DFT results

At the r2SCAN+U level, AuFeO<sub>4</sub> in I4<sub>1</sub>md shows a magnitude of the Fe spin magnetic moment with spin-orbit coupling of 3.87 μB.
According to r2SCAN+rVV10, TiSbS<sub>3</sub> in Pnma has a magnitude of the Ti spin magnetic moment with spin-orbit coupling of 0.70 μB and a total m<sub>s</sub> (with SOC) of 1.00 μB per formula unit.
At the r2SCAN+U level, InPuBr4 in C2/c shows a magnitude of the Pu spin magnetic moment with spin-orbit coupling of 4.64 μB and a total m<sub>s</sub> (with SOC) of 4.86 μB per formula unit.
According to DFT (r2SCAN), PtPd<sub>2</sub> in I4/mmm has a magnitude of the Pd spin magnetic moment with spin-orbit coupling of 0.27 μB, a magnitude of the Pt spin magnetic moment with spin-orbit coupling of 0.24 μB and a total m<sub>s</sub> (with SOC) of 0.75 μB per formula unit.
According to DFT (r2SCAN), Ir<sub>2</sub>NiFe in P4/mmm has a magnitude of the Fe spin magnetic moment with spin-orbit coupling of 3.21 μB.
According to r2SCAN+rVV10, KCuCm<sub>2</sub>Se<sub>4</sub> in Cmcm has a size of the spin moment μ<sub>S</sub> per curium atom with spin-orbit interaction included of 6.54 μB.
According to r2SCAN+U, OsCrLi<sub>4</sub>O<sub>6</sub> in C2 has a magnitude of the Cr spin magnetic moment with spin-orbit coupling of 2.39 μB and a magnitude of the Os spin magnetic moment with spin-orbit coupling of 1.32 μB.
According to r2SCAN+rVV10, VCe<sub>3</sub>Tl<sub>3</sub>Se<sub>8</sub> in R-3m has a magnitude of the Ce spin magnetic moment with spin-orbit coupling of 0.69 μB, a magnitude of the V spin magnetic moment with spin-orbit coupling of 1.97 μB and a total m<sub>s</sub> (with SOC) of 3.97 μB per formula unit.
At the DFT (r2SCAN) level, Ni<sub>14</sub>MnW in P4/mmm shows a magnitude of the Mn spin magnetic moment with spin-orbit coupling of 3.67 μB and a total m<sub>s</sub> (with SOC) of 11.09 μB per formula unit.
According to r2SCAN+U+rVV10, TlCuScCl6 in C2 has a magnitude of the Cu spin magnetic moment with spin-orbit coupling of 0.59 μB.
At the DFT (r2SCAN) level, CrMo<sub>2</sub>W<sub>3</sub> in Cmmm shows a magnitude of the Cr spin magnetic moment with spin-orbit coupling of 0.31 μB and a total m<sub>s</sub> (with SOC) of 0.22 μB per formula unit.
At the DFT (r2SCAN) level, Ti2RhAu in P4/mmm shows a magnitude of the Ti spin magnetic moment with spin-orbit coupling of 0.59 μB.
According to DFT (r2SCAN), LaUS3 in Pnma has a magnitude of the U spin magnetic moment with spin-orbit coupling of 2.29 μB.
At the r2SCAN+rVV10 level, VMoTeSe3 in P3m1 shows a magnitude of the V spin magnetic moment with spin-orbit coupling of 1.11 μB and a total m<sub>s</sub> (with SOC) of 1.01 μB per formula unit.
According to DFT (r2SCAN), IrFe<sub>6</sub>Ge in P4/mmm has a magnitude of the Fe spin magnetic moment with spin-orbit coupling of 2.84 μB, a magnitude of the Ir spin magnetic moment with spin-orbit coupling of 0.92 μB and a total m<sub>s</sub> (with SOC) of 17.31 μB per formula unit.
At the DFT (r2SCAN) level, PuScBa<sub>2</sub>O<sub>6</sub> in Fm-3m shows a magnitude of the Pu spin magnetic moment with spin-orbit coupling of 2.61 μB and a total m<sub>s</sub> (with SOC) of 2.86 μB per formula unit.